Crystal  Case  Theory  Remark  Result
Al + Ir system (two neutral atoms in free space)  lowest electronic state found, relative to the separate atoms  scalar-relativistic Hartree-Fock  not checked against measurements  interaction energy (0.6 Å apart) 799.7 eV; interaction energy (0.7 Å apart) 473.2 eV; interaction energy (0.8 Å apart) 292.0 eV
an isolated pair of neutral Li and Se atoms  lowest electronic state found, relative to the separate atoms  scalar-relativistic MP2  not checked against measurements  interaction energy (1.4 Å apart) 3.632 eV; interaction energy (1.5 Å apart) 1.617 eV; interaction energy (1.6 Å apart) 0.213 eV; interaction energy (1.8 Å apart) -1.560 eV; interaction energy (2 Å apart) -2.508 eV
Zn + Ru system (two neutral atoms in free space)  lowest electronic state found, relative to the separate atoms  scalar-relativistic LDA  not checked against measurements  interaction energy (0.7 Å apart) 585.6 eV; interaction energy (0.8 Å apart) 343.6 eV; interaction energy (0.9 Å apart) 210.3 eV; interaction energy (1 Å apart) 130.9 eV; interaction energy (1.1 Å apart) 81.69 eV; interaction energy (1.2 Å apart) 51.05 eV
La + Os system (two neutral atoms in free space)  lowest electronic state found, relative to the separate atoms  scalar-relativistic PBE0  not checked against measurements; lacks spin-orbit coupling, which matters here  interaction energy (1.1 Å apart) 192.1 eV; interaction energy (1.2 Å apart) 116.6 eV; interaction energy (1.3 Å apart) 69.70 eV; interaction energy (1.4 Å apart) 40.25 eV; interaction energy (1.5 Å apart) 21.69 eV; interaction energy (1.6 Å apart) 10.07 eV
Cs + Tl system (two neutral atoms in free space)  lowest electronic state found, relative to the separate atoms  scalar-relativistic LDA  not checked against measurements; lacks spin-orbit coupling, which matters here  interaction energy (2 Å apart) 8.482 eV; interaction energy (2.2 Å apart) 3.936 eV; interaction energy (2.4 Å apart) 1.570 eV; interaction energy (2.6 Å apart) 0.357 eV; interaction energy (2.8 Å apart) -0.228 eV; interaction energy (3 Å apart) -0.464 eV
an isolated pair of neutral Zn and Cs atoms  lowest electronic state found, relative to the separate atoms  scalar-relativistic LDA  not checked against measurements  interaction energy (0.7 Å apart) 767.5 eV; interaction energy (0.8 Å apart) 462.6 eV; interaction energy (0.9 Å apart) 280.9 eV; interaction energy (1 Å apart) 175.0 eV; interaction energy (1.1 Å apart) 112.8 eV; interaction energy (1.2 Å apart) 74.83 eV
Mo + Ag system (two neutral atoms in free space)  lowest electronic state found, relative to the separate atoms  scalar-relativistic CCSD(T)  not checked against measurements  interaction energy (1 Å apart) 206.0 eV; interaction energy (1.1 Å apart) 130.3 eV; interaction energy (1.2 Å apart) 84.07 eV; interaction energy (1.3 Å apart) 54.99 eV; interaction energy (1.4 Å apart) 36.50 eV; interaction energy (1.5 Å apart) 24.13 eV
Sb + Pb system (two neutral atoms in free space)  lowest electronic state found, relative to the separate atoms  scalar-relativistic CCSD(T)  not checked against measurements; lacks spin-orbit coupling, which matters here  interaction energy (1.2 Å apart) 151.2 eV; interaction energy (1.3 Å apart) 97.94 eV; interaction energy (1.4 Å apart) 63.87 eV; interaction energy (1.5 Å apart) 41.72 eV; interaction energy (1.6 Å apart) 27.08 eV; interaction energy (1.8 Å apart) 10.64 eV
Ca + Ga system (two neutral atoms in free space)  lowest electronic state found, relative to the separate atoms  scalar-relativistic r2SCAN  not checked against measurements  interaction energy (0.2 Å apart) 11412.1 eV; interaction energy (0.25 Å apart) 6957.9 eV; interaction energy (0.3 Å apart) 4489.8 eV; interaction energy (0.35 Å apart) 3058.8 eV; interaction energy (0.4 Å apart) 2184.1 eV; interaction energy (0.45 Å apart) 1598.2 eV
S + Zr system (two neutral atoms in free space)  lowest electronic state found, relative to the separate atoms  scalar-relativistic LDA  not checked against measurements  interaction energy (0.2 Å apart) 11582.8 eV; interaction energy (0.25 Å apart) 7085.0 eV; interaction energy (0.3 Å apart) 4627.7 eV; interaction energy (0.35 Å apart) 3204.4 eV; interaction energy (0.4 Å apart) 2309.0 eV; interaction energy (0.45 Å apart) 1658.5 eV
Li + Bi system (two neutral atoms in free space)  lowest electronic state found, relative to the separate atoms  scalar-relativistic PBE0  not checked against measurements  interaction energy (0.125 Å apart) 10162.2 eV; interaction energy (0.15 Å apart) 7208.6 eV; interaction energy (0.2 Å apart) 4023.4 eV; interaction energy (0.25 Å apart) 2504.7 eV; interaction energy (0.3 Å apart) 1666.0 eV; interaction energy (0.35 Å apart) 1148.1 eV
Cu + Y system (two neutral atoms in free space)  lowest electronic state found, relative to the separate atoms  scalar-relativistic r2SCAN  not checked against measurements  interaction energy (2 Å apart) -0.485 eV; interaction energy (2.2 Å apart) -1.588 eV
an isolated pair of neutral Nb and Hg atoms  lowest electronic state found, relative to the separate atoms  scalar-relativistic LDA  not checked against measurements  interaction energy (1.4 Å apart) 47.53 eV; interaction energy (1.5 Å apart) 31.48 eV; interaction energy (1.6 Å apart) 20.76 eV; interaction energy (1.8 Å apart) 8.655 eV; interaction energy (2 Å apart) 3.087 eV; interaction energy (2.2 Å apart) 0.584 eV
an isolated pair of neutral Cd and In atoms  lowest electronic state found, relative to the separate atoms  scalar-relativistic ωB97M-V  not checked against measurements  interaction energy (0.8 Å apart) 660.6 eV; interaction energy (0.9 Å apart) 417.2 eV; interaction energy (1 Å apart) 271.3 eV; interaction energy (1.1 Å apart) 179.4 eV; interaction energy (1.2 Å apart) 117.6 eV; interaction energy (1.3 Å apart) 76.46 eV
P + K system (two neutral atoms in free space)  lowest electronic state found, relative to the separate atoms  scalar-relativistic MP2  not checked against measurements  interaction energy (0.25 Å apart) 3674.3 eV; interaction energy (0.3 Å apart) 2524.9 eV; interaction energy (0.35 Å apart) 1797.5 eV; interaction energy (0.4 Å apart) 1272.4 eV; interaction energy (0.45 Å apart) 924.5 eV; interaction energy (0.5 Å apart) 691.6 eV
Si + Ti system (two neutral atoms in free space)  lowest electronic state found, relative to the separate atoms  scalar-relativistic MP2  not checked against measurements  interaction energy (0.45 Å apart) 921.7 eV; interaction energy (0.5 Å apart) 684.4 eV; interaction energy (0.6 Å apart) 408.8 eV; interaction energy (0.7 Å apart) 265.7 eV; interaction energy (0.8 Å apart) 176.1 eV; interaction energy (1 Å apart) 69.36 eV
Ru + Cd system (two neutral atoms in free space)  lowest electronic state found, relative to the separate atoms  scalar-relativistic MP2  not checked against measurements  interaction energy (2.6 Å apart) -0.473 eV
an isolated pair of neutral H and Ir atoms  lowest electronic state found, relative to the separate atoms  scalar-relativistic ωB97M-V  not checked against measurements  interaction energy (0.3 Å apart) 513.0 eV; interaction energy (0.35 Å apart) 353.0 eV; interaction energy (0.4 Å apart) 249.9 eV
Mg + Rh system (two neutral atoms in free space)  lowest electronic state found, relative to the separate atoms  scalar-relativistic Hartree-Fock  not checked against measurements  interaction energy (1.1 Å apart) 59.82 eV; interaction energy (1.2 Å apart) 38.82 eV; interaction energy (1.3 Å apart) 25.44 eV; interaction energy (1.4 Å apart) 16.95 eV; interaction energy (1.5 Å apart) 11.56 eV; interaction energy (1.6 Å apart) 7.808 eV
Si + La system (two neutral atoms in free space)  lowest electronic state found, relative to the separate atoms  scalar-relativistic r2SCAN  not checked against measurements; r2SCAN's free La atom has a configuration that isn't the lowest in CCSD(T)  interaction energy (1.6 Å apart) 11.51 eV; interaction energy (1.8 Å apart) 3.001 eV; interaction energy (2 Å apart) -0.950 eV; interaction energy (2.2 Å apart) -2.603 eV
an isolated pair of neutral K and Ta atoms  lowest electronic state found, relative to the separate atoms  scalar-relativistic r2SCAN  not checked against measurements; lacks spin-orbit coupling, which matters here  interaction energy (1.6 Å apart) 12.53 eV; interaction energy (1.8 Å apart) 5.591 eV; interaction energy (2 Å apart) 2.546 eV; interaction energy (2.2 Å apart) 1.066 eV; interaction energy (2.4 Å apart) 0.154 eV; interaction energy (2.6 Å apart) -0.374 eV
Kr + Au system (two neutral atoms in free space)  lowest electronic state found, relative to the separate atoms  scalar-relativistic r2SCAN  not checked against measurements  interaction energy (0.8 Å apart) 627.6 eV; interaction energy (0.9 Å apart) 385.9 eV; interaction energy (1 Å apart) 239.9 eV; interaction energy (1.1 Å apart) 151.6 eV; interaction energy (1.2 Å apart) 97.30 eV; interaction energy (1.3 Å apart) 63.19 eV
F + Co system (two neutral atoms in free space)  lowest electronic state found, relative to the separate atoms  scalar-relativistic LDA  not checked against measurements  interaction energy (0.9 Å apart) 45.49 eV; interaction energy (1 Å apart) 24.33 eV; interaction energy (1.1 Å apart) 11.12 eV; interaction energy (1.2 Å apart) 3.174 eV; interaction energy (1.3 Å apart) -1.407 eV; interaction energy (1.4 Å apart) -3.902 eV
He + Sc system (two neutral atoms in free space)  lowest electronic state found, relative to the separate atoms  scalar-relativistic CCSD(T)  not checked against measurements  interaction energy (3.25 Å apart) 0.072 eV; interaction energy (3.5 Å apart) 0.041 eV